According to r2SCAN+rVV10, C14H15BrO in P2_1, monoclinic has an energy separation between the two highest valence bands of 0.08 eV.
At the r²SCAN level, Li3Ca2TaO6 in C2/m shows an energy separation between the two highest valence bands of 0.03 eV.
At the r2SCAN+rVV10 level, C11H11NO5 in P-1, triclinic shows an energy separation between the two highest valence bands of 0.02 eV.
According to r²SCAN, Ca5V3O12F in P6_3/m, hexagonal has an energy separation between the two highest valence bands of 0.00 eV.